First-principles data

formula & symmetry & theory & result \\
\hline
C2H6CsNO4S2 & P21/c & r2SCAN+rVV10 & mean Bader basin volume (Cs) 35.3 Å³; mean Bader basin volume (C) 11.1 Å³; mean Bader basin volume (O) 18.1 Å³; mean Bader basin volume (N) 16.7 Å³; mean Bader basin volume (H) 6.3 Å³; mean Bader basin volume (S) 5.5 Å³ \\
FeRhGe & P4/nmm & DFT (r2SCAN) & mean Bader basin volume (Fe) 10.9 Å³; mean Bader basin volume (Rh) 16.4 Å³; mean Bader basin volume (Ge) 13.4 Å³ \\
TiPdPtGa & I-4m2 & DFT (r2SCAN) & mean Bader basin volume (Ti) 9.5 Å³; mean Bader basin volume (Pd) 16.8 Å³; mean Bader basin volume (Pt) 20.5 Å³; mean Bader basin volume (Ga) 12.9 Å³ \\
ScTiCo4 & F-43m & DFT (r2SCAN) & mean Bader basin volume (Sc) 10.2 Å³; mean Bader basin volume (Ti) 11.0 Å³; mean Bader basin volume (Co) 14.3 Å³ \\
Ba2CePtO6 & Fm-3m & DFT (r2SCAN) & mean Bader basin volume (Ba) 22.8 Å³; mean Bader basin volume (Ce) 14.7 Å³; mean Bader basin volume (Pt) 12.1 Å³; mean Bader basin volume (O) 12.9 Å³ \\
Ba2Pt4Ga3Si & P-4m2 & DFT (r2SCAN) & mean Bader basin volume (Ba) 23.6 Å³; mean Bader basin volume (Pt) 25.0 Å³; mean Bader basin volume (Ga) 14.8 Å³; mean Bader basin volume (Si) 15.2 Å³ \\
ScMn4Si2 & P42/mnm & DFT (r2SCAN) & mean Bader basin volume (Sc) 11.4 Å³; mean Bader basin volume (Mn) 13.1 Å³; mean Bader basin volume (Si) 19.2 Å³ \\
C11H14N2O5 & P21 & r2SCAN+rVV10 & mean Bader basin volume (C) 7.5 Å³; mean Bader basin volume (H) 6.0 Å³; mean Bader basin volume (O) 16.3 Å³; mean Bader basin volume (N) 12.6 Å³ \\